First-principles data

- tetragonal Na2SiMoN4 in #82, +3% equibiaxial strain in (001): HISS electron effective mass 0.97 m_e